DFT results

Q: What does transition-state theory on ωB97M-V//r2SCAN+rVV10 give for the reaction Mo(CO)6 → Mo(CO)5* + CO on β-Si3N4(0001) surface terminated with 6.0 OH nm⁻² and 6.0 NH nm⁻² (1.50 nm² cell, gas at 10 Pa) (remark: r2SCAN+rVV10 missed its lab check on sticking probabilities; the slab has a lower form)?
A: The log10 of the site-normalised net rate (s⁻¹) at 150 °C, parallel reactions not considered is -10.3, the log10 of the site-normalised net rate (s⁻¹) at 250 °C, parallel reactions not considered is -8.4, the log10 of the site-normalised net rate (s⁻¹) at 350 °C, parallel reactions not considered is -7.0 and the log10 of the site-normalised net rate (s⁻¹) at 450 °C, parallel reactions not considered is -6.0.

Task: estimate the HSE06 on r2SCAN geometries result for an O atom (neighbours Ga at 1.86 Å (which has 4 O), Ga at 1.93 Å (5 O), In at 2.04 Å (5 O); 2.59 Å from the defect) at interstitial H (charge 0; as unbonded H; nearest metals Ga at 2.2 Å, Ga at 2.9 Å, Ga at 3.0 Å, Ga at 3.1 Å and Ga at 3.1 Å) in amorphous InGaO_x (In/Ga = 1/5) (remark: a learned potential made the glass; this form is never the stable one in HSE06).
Answer: A_iso(¹⁷O) -7.5 MHz, ¹⁷O hyperfine principal value (smallest in magnitude) -1.2 MHz, ¹⁷O hyperfine coupling Ayy (intermediate-magnitude principal value) -1.4 MHz and largest-magnitude principal value of the ¹⁷O hyperfine tensor -19.9 MHz

Q: What does r2SCAN+rVV10 with PBEsol's Born charges and ε∞ give for Al-substituted rutile TiO2 (8-f.u. supercell, 2 Al_Ti, 1 oxygen vacancy) (lowest arrangement found, stress-free, space group Cm, the ideal rutile cell's axes a ≤ b, single domain at 0 K and fixed strain) (remark: this method missed its lab check; a lower form of the rutile cell exists; undoped rutile TiO2 comes out much too soft)?
A: The directionally averaged static relative permittivity εr is 42.0, the static dielectric tensor component εaa is 29.4, the static κ along the b axis is 29.4 and the static k value in the c direction is 67.2.

Q: What does harmonic transition-state theory on rev-vdW-DF2 give for the decomposition of surface-bound CH3Cl to surface-bound CH3 and chlorine adatom on W(110) (remark: this method missed its lab check on barriers; a structure isn't fully relaxed)?
A: The log10 of the forward rate constant in s⁻¹ at 200 °C is 10.2, the log10 of the forward rate constant in s⁻¹ at 300 °C is 10.8, the log10 of the forward rate constant in s⁻¹ at 400 °C is 11.1, the log10 of the reverse rate constant in s⁻¹ at 300 °C, per site at unit coverages is -9.8 and the reactive sticking coefficient at 300 °C (log10) is 0.0.

Task: estimate the r2SCAN result for a Si dangling bond (backed by three Si) with added OH near the interface of HfO2 on Si(001) (0.7 Å into the Si from interface 2, the lower (001) face of Si against HfO2) (remark: one site in one model; shallow levels aren't counted; a lower structure may be missing; the passivant also bonds to other atoms; a nearby site is lower; a lower state of another sort isn't counted).
Answer: defect charge stable across the Si bandgap 0.00 e

Task: estimate the r2SCAN on r2SCAN+rVV10 geometries result for 180° domain wall on (100) in ferroelectric orthorhombic Pca2_1 HfO2 with N substituted for O at the wall (with the tetragonal pattern kept and the polar layers in register, charge -1, defect at (0.25, 0.25, 0.25) of the non-polar parent's cell, 4-fold O site, one defect per 51 Å² of wall) (remark: not checked against measurements; the fixed cell favours places midway through a step; uncorrected for its images' field, which can attract the wall).
Answer: E_bind (defect–wall, positive when attractive) 0.093 eV

Task: estimate the ωB97M-V//ωB97X-D3(BJ) result for the gas-phase Br-loss channel [HfClBr2]⁺ → [HfClBr]⁺ + Br (remark: not checked against measurements).
Answer: dissociation energy at 0 K 4.22 eV

Task: estimate the rev-vdW-DF2 result for the decomposition of surface-bound HCOOH to surface-bound CHOH and oxygen adatom on Mo(321) (remark: not checked against measurements).
Answer: reaction energy E_rxn, non-interacting separate adsorbates -1.11 eV

Task: estimate the r2SCAN+rVV10 result for single Hf atom on a pristine 2D GaSe sheet, one monolayer thick and freestanding (at the transition state for passing through) (remark: the highest hop lies on one face, not in the crossing).
Answer: sheet deformation energy 1.64 eV

Q: What does ωB97M-V//ωB97X-D3(BJ) give for gaseous BF3(py) (name: trifluoro(pyridine)boron)?
A: The cation total energy change from the neutral's equilibrium geometry to its own (a weakly bound complex of fragments) is -0.75 eV and the energy change of the anion on relaxation from the neutral geometry is -0.32 eV.

Task: estimate the a collision-limit estimate on PBE0-D3(BJ) result for the gas-phase reaction InEtCl2 → InCl2 + Et (remark: not checked against measurements).
Answer: log₁₀ of the upper-bound high-pressure-limit rate coefficient in s⁻¹ at 200 °C -6.3, log₁₀ of the upper-bound high-pressure-limit rate coefficient in s⁻¹ at 300 °C -1.8 and log₁₀ of the upper-bound high-pressure-limit rate coefficient in s⁻¹ at 400 °C 1.4

Q: What does r2SCAN give for an O atom (of a hydroxyl; neighbours Zn at 1.97 Å (which has 5 O), Zn at 2.03 Å (5 O), Zn at 2.10 Å (5 O); H at 0.969 Å; 0.97 Å from the defect) at interstitial H (charge +1; as a hydroxyl; nearest metals Zn at 2.4 Å, Zn at 2.5 Å, Zn at 2.6 Å, Zn at 2.6 Å and Zn at 2.7 Å) in amorphous InZnO_x (In/Zn = 1/5) (remark: such values missed their lab check; a learned potential made the glass; includes a lasting rearrangement of the glass)?
A: The C_Q(¹⁷O) is -6.66 MHz and the asymmetry parameter of the nuclear quadrupole interaction is 0.10.

Task: estimate the r2SCAN + a Boltzmann size-effect model result for B2 AgZn ((110) top surface, current along [001], single crystal with fully diffuse surfaces) (remark: not checked against measurements; its bulk resistivity comes from a calculation that missed its lab check).
Answer: resistivity at 295 K for a film thickness of 5 nm 10.2 micro-ohm cm, resistivity at 295 K for a film thickness of 10 nm 8.13 micro-ohm cm and resistivity at 295 K for a film thickness of 20 nm 6.86 micro-ohm cm

Task: estimate the RPBE result for hydrogen adatom on the clean IrO2 (110) surface (coverage 0.83 per nm²) (remark: the same calculation in r2SCAN+rVV10 missed its lab check; the thin slab distorts).
Answer: adsorption energy E_ads (negative = exothermic) -3.48 eV and energy of adsorption from half an isolated H2 molecule -1.19 eV

Q: What does r2SCAN+rVV10 give for substitutional Sb on the Ge site in a freestanding puckered GeSe monolayer (remark: a lower bound, as the guest's own compounds aren't counted; not checked against measurements)?
A: The E_f(q = 0), Ge-rich, μ_Sb = μ(solid Sb) is 0.90 eV and the E_f(q = 0), Se-rich, μ_Sb = μ(solid Sb) is 0.74 eV.

Q: What does HSE06 give for missing O atom with 2 H atoms added, near the boundary of amorphous HfO2 on amorphous InGa3Zn2O8 (6.3 Å into the amorphous InGa3Zn2O8 from interface 1) (remark: one site in one model; a nearby site is lower; a lower state of another sort isn't counted; a lower structure may be missing; the passivant doesn't stay bonded at the defect; the defect moves or rebonds away from this site; includes a wider rearrangement of the stack; not checked against measurements)?
A: The reaction energy of passivation with H2 as the atomic reservoir, EF at midgap of amorphous InGa3Zn2O8 (negative if exothermic) is -3.88 eV.

Task: estimate the LAK result for La on Al's site in a stack of amorphous Al2O3 between Mo(110) electrodes (2.7 Å from the electrode's outer plane at interface 1, at a site bonded to 4 O, 8.9×10¹³ per cm²) (remark: one site in one model).
Answer: electron transfer to the electrode from the defect (QTAIM/Bader), number of electrons -0.17 and Bader charge of the La atom 2.04 e

Q: What does r2SCAN+rVV10 give for the reaction RuCp2 → C10H9Ru* + H* (by C-H scission, with the H going to the surface's N; RuCp2 = bis(cyclopentadienyl)ruthenium) at a full inhibitor layer of butanethiol (bound by BuSH → C4H9S* + ½ H2; 5.6 per nm²), less one molecule per cell, on clean (100) surface of TiN (1.78 nm² cell) (remark: not checked against measurements; a higher saddle may lie on the way; an unconfirmed saddle; other bonds change too; the reference layer relaxed to a lower form)?
A: The saddle-point energy relative to the isolated reactants is 3.24 eV, the activation barrier relative to the adsorbed state is 3.78 eV and the shift of the transition-state energy by the inhibitor, inhibited less uninhibited surface, each at its best site is 3.01 eV.

Task: estimate the transition-state theory on rev-vdW-DF2//r2SCAN+rVV10 result for the reaction butanal → C4H7O* + H* (by C-H scission) on bare Pt(111) (1.07 nm² cell, gas at 10 Pa) (remark: this method missed its lab check on sticking probabilities; its electronic state is in doubt).
Answer: activation energy of the reaction from the adsorbed state, from the local Arrhenius slope at 250 °C 0.07 eV, decadic logarithm of the rate coefficient in s⁻¹ for reaction out of the adsorbed state at 250 °C 11.8, base-10 logarithm of the reverse rate coefficient in s⁻¹ at 250 °C 2.9 and log10 of the reactive sticking coefficient at 250 °C -0.9

Task: estimate the r2SCAN+rVV10 result for the reaction OH* + PhCOOH → C7H5O2* + H2O (PhCOOH = benzoic acid) on methylated amorphous SiO2 as a model for SiOCH, with 2.8 Si–CH3 nm⁻² and 1.4 OH nm⁻² (1.45 nm² cell) (remark: this method missed its lab check on barriers; one patch of a glass that a learned potential made; the slab may have a lower form).
Answer: activation barrier relative to the adsorbed state 1.03 eV and saddle-point energy relative to the isolated reactants 0.13 eV

Task: estimate the HSE06 on r2SCAN geometries result for a Ga atom (with a share of the trapped electrons; neighbours O at 1.81, 1.87 and 1.88 Å; nearest metal Ga at 2.71 Å; 1.64 Å from the defect) at an O vacancy (charge 0; the missing O was bonded to 2 Ga and 1 Zn; nearest metals Ga at 1.4 Å, Ga at 1.6 Å, Zn at 1.7 Å, Ga at 3.1 Å and Ga at 3.5 Å) in amorphous indium gallium zinc oxide with an atomic ratio of In:Ga:Zn = 1:1:4 (remark: such values missed their lab check; a learned potential made the glass; the sign means little, as η is near 1).
Answer: ⁷¹Ga QCC (C_Q) -9.9 MHz and asymmetry parameter of the nuclear quadrupole interaction 0.93

Task: estimate the HSE06 on r2SCAN geometries result for an O atom (bonded to 1 In, 1 Ga and 1 Zn; 3.16 Å from the defect) at an O vacancy (charge 0; the missing O was bonded to 2 In and 2 Zn; nearest metals In at 1.7 Å, Zn at 2.1 Å, In at 2.2 Å, Zn at 2.6 Å and Ga at 3.2 Å) in amorphous indium gallium zinc oxide with an atomic ratio of In:Ga:Zn = 3:1:1 (remark: such values missed their lab check; a learned potential made the glass).
Answer: C_Q(¹⁷O) 4.83 MHz

Q: What does r2SCAN + T-matrix and Boltzmann transport give for interstitial W (W_i) in 4H-silicon carbide (P63mc) (4H polytype, neutral, averaged over directions) (remark: this method missed its lab check)?
A: The critical defect concentration for a 10% drop in κL at 300 K is 8e+17 per cm³ and the critical defect concentration for a 50% drop in κL at 300 K is 1.7e+19 per cm³.

Q: What does r2SCAN+rVV10 give for Si(OEt)4 adsorbed on amorphous HfO2 with 6.7 OH per nm² (coverage 0.84 per nm², intact) (remark: one small patch, and a learned potential made the glass; a bond of the surface opens)?
A: The sum of the net atomic Bader charges over the adsorbate is 0.05 e and the vacuum-level change caused by the adsorbate is -0.39 eV.

Task: estimate the ωB97M-V//PBE0-D3(BJ) result for the gas-phase reaction AlMe2(SiCl3) → AlMe2 + SiCl3 (remark: not checked against measurements).
Answer: BDE at 298 K 316.7 kJ mol⁻¹, Gibbs free energy change of the reaction at 298 K and 1 bar 272 kJ mol⁻¹, Gibbs free energy change of the reaction at 500 K and 1 bar 239 kJ mol⁻¹ and Gibbs free energy change of the reaction at 700 K and 1 bar 206 kJ mol⁻¹

Task: estimate the LAK + Landauer transport result for W-decorated Σ5 (310)[001] symmetric tilt GB in face-centred cubic Cu (substituting for Cu, 2.47 solute atoms per nm²) (remark: the same calculation in r2SCAN missed its lab check on pure metals' clean boundaries; may not be converged).
Answer: solute-induced increase in specific grain boundary resistance 0.49 fΩ m², specific resistance 0.647 fΩ m², mean electron reflectivity 42.5 % and Landauer conductance per unit cross-sectional area 0.6572 ×10¹⁵ S/m²

Task: estimate the r2SCAN result for Na replacing Ta (NaTa) in B-tantalum pentoxide (C2/c) (remark: this charge state isn't settled).
Answer: distance between Na and its nearest neighbor O in the -4 charge state 2.12 angstrom and sodium displacement from the lattice site in the -4 charge state 0.08 angstrom

Task: estimate the r2SCAN+rVV10 result for Ba-doped polar orthorhombic Hf0.5Zr0.5O2 (Pca2₁) with Ba on 3.12% of cation sites and charge-compensating vacancies on 1.56% of O sites ((001) film at -3% biaxial strain, one quasi-random Zr16Hf15BaO63 cell).
Answer: volume per cation 32.49 Å^3, average polar anion displacement relative to the fluorite structure 0.315 angstrom and mean biaxial stress (tension positive) -14.4 GPa

Q: What does HSE06 ΔSCF on r2SCAN geometries give for Li on Zn's site in InGaZnO4 (P2/m) (Ga and Zn ordered in rows, charge -1, atom: O with 2 Ga at 1.87 Å, 1 Li at 2.02 Å and 1 Zn at 2.25 Å, 2.0 Å from the defect) (remark: such values missed their lab check)?
A: The oxygen 1s core-electron binding energy minus its value at the same site in the defect-free lattice is -0.78 eV and the O 1s core-level binding energy shift relative to the average over O sites in the perfect crystal is -0.51 eV.

Q: What does scalar-relativistic PBE0 give for the isolated neutral S–Tl diatomic system (lowest electronic state found, head-on collision, by centre-of-mass energy) (remark: not checked against measurements; lacks spin-orbit coupling, which matters here)?
A: The distance of closest approach at 1 eV is 1.816 angstrom, the distance of closest approach at 3 eV is 1.737 angstrom, the distance of closest approach at 10 eV is 1.578 angstrom, the distance of closest approach at 30 eV is 1.363 angstrom and the distance of closest approach at 100 eV is 1.087 angstrom.

Task: estimate the LAK on r2SCAN geometries result for an O atom (bonded to 2 In and 1 Ga; 3.17 Å from the defect) at an O vacancy (charge 0; the missing O was bonded to 4 In; nearest metals In at 1.7 Å, In at 2.1 Å, In at 2.2 Å, In at 2.4 Å and Ga at 3.4 Å) in amorphous In-Ga-Zn oxide (In:Ga:Zn = 3:1:2) (remark: such values missed their lab check; a learned potential made the glass; includes a lasting rearrangement of the glass).
Answer: C_Q(¹⁷O) 4.29 MHz

Q: What does r2SCAN give for SrIrIn2 (Cmcm) (r2SCAN structure, axes a < c < b)?
A: The Sharvin conductance per unit area through the (111) plane is 0.483 ×10¹⁵ S/m².